Computed values

DFT-r2SCAN run on La6SnO12 (P-1) finished: net spin moment with SOC = 1.99 μB per formula unit
r2SCAN+U run on NaNiIrO4 (Imma) finished: net spin moment with SOC = 0.09 μB per formula unit
DFT-r2SCAN run on Cs3Ir2O6 (R-3) finished: net spin moment with SOC = 0.84 μB per formula unit
DFT-r2SCAN run on LiAg2PbF8 (P1) finished: net spin moment with SOC = 0.97 μB per formula unit
DFT-r2SCAN run on PdPt2F9 (C2) finished: net spin moment with SOC = 0.99 μB per formula unit